Calculated properties

DFT-LDA run on PdAs2 [C2/c, No. 15] (remark: doubtful: the gap is so narrow that the bands may be inverted) finished: hole effective mass (harmonic mean over directions) = 0.219 m0